DFT results

Task: estimate the PBE0-D3(BJ) on r²SCAN+rVV10 geometries result for the reaction Si-N + CH3OH → Si-OCH3 + H-N of one molecule with one Si-N bond in amorphous SiOCN with 11% H (modelled as Si40O40N18C10H14) (at one 1.72 Å bond picked as typical, with the attacked Si bonded to 2 O and 2 N, and the leaving N to 3 Si at angles of 122° and 127° to the bond) (remark: not checked against measurements; the glass is a bond-switching model).
Answer: energy of the molecular precursor state relative to the gas-phase molecule plus the empty glass -0.17 eV

Q: What does r²SCAN on r²SCAN+rVV10 geometries give for the reaction Si-C + HBr → Si-Br + H-C of one molecule with one Si-C bond in hydrogen-free a-SiOC containing 9 at.% carbon (Si₄₂C₁₀O₆₄ cell) (Si–C 1.85 Å, one bond taken as typical, target Si linked to 3 O and 1 C, outgoing C linked to 4 Si at 106°/114°/122° to the bond) (remark: not checked against measurements; the glass is a bond-switching model)?
A: The energy of the molecular precursor state relative to the gas-phase molecule plus the empty glass is -0.15 eV.

Task: estimate the r²SCAN+rVV10 result for the reaction Si-O + HCl → Si-Cl + H-O of one molecule with one Si-O bond in compacted SiO₂ glass (one typical bond, r = 1.62 Å, θ(Si–O–Si) = 139°, nearest neighbors of attacked Si: 4 O, of leaving O: 2 Si) (remark: not checked against measurements; the glass is a bond-switching model).
Answer: energy of the molecular precursor state relative to the gas-phase molecule plus the empty glass 0.71 eV

Task: estimate the r²SCAN+rVV10 result for the reaction Si-Si + CH3OH → Si-OCH3 + H-Si of one molecule with one Si-Si bond in a-Si:H (10% H, H₁₂Si₁₀₈ cell) (one 2.47 Å Si–Si′ bond selected for low TS energy, attacked Si with 4 Si nearest neighbors, leaving Si′ with 4, ∠Si–Si′–Si = 102°, 104°, 135° from this bond) (remark: not checked against measurements; a learned potential made the glass; other bonds change too; some cells of the glass have a lower form).
Answer: energy of the molecular precursor state relative to the gas-phase molecule plus the empty glass -0.44 eV

Task: estimate the r²SCAN on r²SCAN+rVV10 geometries result for the reaction Ti-O + H2S → Ti-SH + H-O of one molecule with one Ti-O bond in amorphous TiO₂ network (scission of a representative 1.96 Å bond, with 6 O around the attacked titanium and 3 Ti around the leaving oxygen, whose other bonds lie 99° and 102° from it) (remark: not checked against measurements; a learned potential made the glass; other bonds change too; the search is unsure in glasses with a metal).
Answer: energy of the molecular precursor state relative to the gas-phase molecule plus the empty glass 2.96 eV

Q: What does r²SCAN on r²SCAN+rVV10 geometries give for the reaction Hf-O + H2 → Hf-H + H-O of one molecule with one Hf-O bond in amorphous HfAl2O5 (at one 2.11 Å bond picked as typical, with the attacked Hf bonded to 7 O, and the leaving O to 2 Al and 1 Hf at angles of 100° and 101° to the bond) (remark: not checked against measurements; a learned potential made the glass; other bonds change too; the search is unsure in glasses with a metal)?
A: The energy of the molecular precursor state relative to the gas-phase molecule plus the empty glass is 1.06 eV.

Q: What does r²SCAN+rVV10 give for the reaction P=O + H2 → P(H)-OH of one molecule with one P=O bond in amorphous phosphosilicate with a 1:8 phosphorus-to-silicon atom ratio (represented by Si₃₂P₄O₇₄) (reaction at one representative 1.45 Å bond, the attacked phosphorus lying 1.45, 1.57, 1.58 and 1.58 Å from its four bonded O atoms, the double-bonded oxygen joined to 1 P) (remark: not checked against measurements; the glass is a bond-switching model)?
A: The energy of the molecular precursor state relative to the gas-phase molecule plus the empty glass is -0.12 eV.

Q: What does r²SCAN on r²SCAN+rVV10 geometries give for the reaction Ta-N + CH3OH → Ta-OCH3 + H-N of one molecule with one Ta-N bond in amorphous Ta₃N₅ network (one bond selected for low ETS, r = 1.98 Å, CN(attacked Ta) = 5 N, CN(leaving N) = 3 Ta, θ(Ta–N–Ta) = 95° and 159° relative to the bond) (remark: not checked against measurements; a learned potential made the glass; other bonds change too; the search is unsure in glasses with a metal)?
A: The energy of the molecular precursor state relative to the gas-phase molecule plus the empty glass is 1.12 eV.

Q: What does r²SCAN on r²SCAN+rVV10 geometries give for the reaction Sr-O + H2 → Sr-H + H-O of one molecule with one Sr-O bond in amorphous SrTiO₃ network (single typical site, bond length 2.36 Å, first shell of target Sr: 8 O, of leaving O: 1 Ti and 3 Sr, angles to the bond at O: 102°, 110°, 118°) (remark: not checked against measurements; a learned potential made the glass; the search is unsure in glasses with a metal)?
A: The energy of the molecular precursor state relative to the gas-phase molecule plus the empty glass is 0.19 eV.

Q: What does r²SCAN on r²SCAN+rVV10 geometries give for the reaction Ca-O + H2 → Ca-H + H-O of one molecule with one Ca-O bond in amorphous CaMgSi₂O₆ network (a single bond of length 2.31 Å selected for low TS energy, target Ca bound to 6 O, departing O bound to 1 Si plus 2 Ca at 108° and 132° from the bond) (remark: not checked against measurements; a learned potential made the glass; the search is unsure in glasses with a metal)?
A: The energy of the molecular precursor state relative to the gas-phase molecule plus the empty glass is 0.09 eV.

Task: estimate the r²SCAN+rVV10 result for the reaction Si-O + CH3OH → Si-OCH3 + H-O of one molecule with one Si-O bond in non-crystalline SiO₂ with 1 mol of OH per 6 mol of Si (simulation cell Si₃₆O₇₅H₆) (attack on the Si of an SiO4 unit at one 1.63 Å bond chosen for a low saddle point, leaving O shared by 2 Si with a bridging angle of 138°) (remark: not checked against measurements; the glass is a bond-switching model).
Answer: energy of the molecular precursor state relative to the gas-phase molecule plus the empty glass -0.65 eV